crystal	space group	system	functional	density of states within about 0.4 eV of the Fermi level [states/eV per atom]
Zr3Mo3N4	R32	Ti substituting for Zr, 1 in 12	DFT-r2SCAN	0.485